Compound	Space group	Method	Density of states within about 0.2 eV of the Fermi level [states/eV per atom]
Hf₂Zr₇	No. 189	HSE	0.818